DFT results

Formula & System & Functional & Remark & Migration barrier of the Y interstitial or interstitialcy (along [-101]) [eV] & Migration barrier of the Y interstitial or interstitialcy (along [1-21]) [eV] \\
\hline
yttrium diffusion along the CSL heterointerface of Rh(111) and O-terminated low-quartz SiO₂(0001) & periodic interface cell with 13:4 surface cells, 13.9° between the lattices, SiO₂ strain -1.5% × -1.5% & DFT-PBEsol & the same calculation in r2SCAN missed its lab check; an idealized interface; metastable, as the host can rebuild around the defect; the defect probably lies lower away from the interface & 3.99 & 3.99 \\